Simulation summary

At the HSE06 on r2SCAN geometries level, an O atom (bonded to 3 In and 1 Ga; to 2 In and 1 Ga without the defect; 2.80 Å from the defect) at an O vacancy (charge 0; the missing O was bonded to 4 In; nearest metals In at 2.0 Å, In at 2.1 Å, In at 2.2 Å, In at 2.6 Å and Ga at 3.5 Å) in amorphous indium gallium zinc oxide with an atomic ratio of In:Ga:Zn = 3:1:2 (remark: such values missed their lab check; a learned potential made the glass; includes a lasting rearrangement of the glass) shows an electric quadrupole coupling constant C_Q of the O-17 nucleus of -3.19 MHz.
At the HSE06 on r2SCAN geometries level, an In atom (bonded to 6 O at 2.10 to 2.30 Å) in amorphous In-Zn oxide (In:Zn = 1:5) (defect-free, quenched sample 3) (remark: such values missed their lab check, which had only other elements; a learned potential made the glass) shows a C_Q (e²qQ/h) of ¹¹⁵In of 128 MHz.
According to PW6B95-D3(BJ)//ωB97X-D3(BJ), the gas-phase oxygen transfer Ir(acac)(cod) + N2O → IrO(acac)(cod) + N2 (acac: acetylacetonate, cod: 1,5-cyclooctadiene) (remark: the same calculation in ωB97M-V missed its lab check on activation energies; spin-contaminated; strong spin-orbit coupling is left out; a far lower saddle may exist) has a Δ‡H at 298 K (singlet PES, referenced to separated reactants) of 155.4 kJ/mol.
At the HISS level, a defect pair of La on the Hf site and the Cu interstitial in monoclinic HfO₂ [P2₁/c] (μ_tot(q = +1) = 1 μB, μ_tot(q = 0) = 0 μB) (remark: such values missed their lab check) shows a vertical emission energy for recombination of a conduction band electron with the defect in charge state +1 of 1.82 eV and a vertical defect-to-conduction-band transition energy, initial charge 0 of 5.31 eV.